Computed values

| crystal | system | theory | remark | reaction energy per molecule (from the uncoated surface and the gas, negative if favourable) [eV] | reaction energy per area (from the uncoated surface and the gas, negative if favourable) [eV/nm²] | work function of the uncoated surface [eV] |
|---|---|---|---|---|---|---|
| unmodified copper (111) | ordered monolayer of the phosphonic acid C10H6F17O3P (R-PO(OH)2 → RPO3* + H2, R = 1H,1H,2H,2H-perfluorodecyl), surface density 3.64 molecules per nm², 2 in each cell | rev-vdW-DF2 | not checked against measurements | -1.26 | -4.6 | 5.05 |